{"compound": "NaHgPO4", "space_group": "Cmcm", "system": "Ge(P) center, 1 in 4", "method": "PBEsol", "total spin magnetic moment of the cell [Bohr magnetons]": 0.976, "maximum local spin moment [Bohr magnetons]": 0.173}
{"compound": "Sc2PdAg", "space_group": "Fm-3m", "system": "neutral Ag vacancy, 32-atom cell", "method": "r²SCAN", "average outward breathing displacement of the defect's nearest neighbours [Å]": -0.083, "maximum host-atom displacement Δr_max [Å]": 0.083}
{"compound": "MgRh2PtB", "space_group": "P4/mmm", "system": "P(B) center, 1 in 8", "method": "r2SCAN+SOC", "remark": "doubtful: it includes the strain energy of another functional's geometry", "ΔE_sub [eV]": 0.59}
{"compound": "Mn", "space_group": "P63/mmc", "system": "neutral Mn(i) center, 36-atom cell, from the pure elements", "method": "PET-OMAD-S (machine-learned potential)", "remark": "doubtful: the cell, or its vacuum, may be too small for this result", "defect formation enthalpy ΔH_f [eV]": 4.07}
{"compound": "Zr2FePd9", "space_group": "P4/mmm", "system": "neutral Pd vacancy (site 2 of 4), 24-atom cell", "method": "r²SCAN", "average outward breathing displacement of the defect's nearest neighbours [Å]": -0.022, "maximum host-atom displacement Δr_max [Å]": 0.038}
{"compound": "CeCuOS", "space_group": "P4/nmm", "system": "neutral V(O) center, 32-atom cell, from the pure elements", "method": "r²SCAN", "remark": "doubtful: it includes the strain energy of another functional's geometry", "defect formation enthalpy ΔH_f [eV]": 5.68}
{"compound": "MgCdHg3Te5", "space_group": "Cm", "method": "HSE06", "theoretical widest band gap in the vicinity of the Fermi level [eV]": 0.561, "theoretical ε(lowest unoccupied) − ε(highest occupied) [eV]": 0.561}
{"compound": "Zr2Rh3Si", "space_group": "R-3m", "system": "In substituting for Si, 1 in 4", "method": "r2SCAN-L", "density of states within about 0.4 eV of the Fermi energy [states/eV per atom]": 0.698}
{"compound": "Sc2Ti2Sn2N(001)", "space_group": "I4/mmm", "system": "22.1 Å film", "method": "WC", "work function φ [eV]": 3.32}
{"compound": "ScHfAg", "system": "(001)-oriented slab, about 12 Å thick ({001} on the underlying tetragonal axes), with Y for the outermost Sc", "method": "optB86b-vdW", "density of states within about 0.2 eV of the Fermi energy [states/eV per atom]": 1.397}
{"compound": "Ti3Pt2NiGe3", "space_group": "P3m1", "method": "r2SCAN+rVV10", "conduction-band effective mass [m₀]": 1.93}
{"compound": "InAl2BAs4(11-20)", "space_group": "R3m", "system": "5.9 Å film", "method": "HSE12", "remark": "doubtful: it includes the strain energy of another functional's geometry", "surface energy per unit area [J/m²]": 0.51}
{"compound": "TaNb2SiC4", "space_group": "P3m1", "system": "B(C) center (next to 3 Nb and 1 Si), 1 in 16", "method": "HSE06", "ΔE_sub [eV]": 0.61}
{"compound": "FeSb2(010)", "space_group": "Pnnm", "system": "9.7 Å film", "method": "PBEsol", "work function φ [eV]": 4.66}
{"compound": "Ti2Sn", "space_group": "P63/mmc", "system": "Pb(Ti) center (11-fold site), 1 in 24", "method": "PBEsol", "ΔE_sub [eV]": 2.77}
{"compound": "Mn2Co8AlIn5", "space_group": "P2/m", "method": "SevenNet-0 (machine-learned potential)", "ΔE_f [eV atom⁻¹]": 0.03}